Computed values

r2SCAN meta-GGA run on calcium bismuth plutonium oxide (CaBiPuO6) (P-31c) finished: site moments (Pu) = 1.18 μB, site moments (O) = -0.07 μB
r2SCAN+U run on sodium manganese molybdenum fluoride (NaMnMoF6) (P-31c) finished: site moments (Mn) = 4.28 μB, site moments (Mo) = 1.77 μB, site moments (F) = 0.06 μB
r2SCAN meta-GGA run on Ti5NiPd4 intermetallic (P4/mmm) finished: site moments (Ni) = 0.34 μB
r2SCAN+rVV10 run on Rb4NpPu3Te8 (R-3m) finished: site moments (Np) = 3.83 μB, site moments (Pu) = 5.00 μB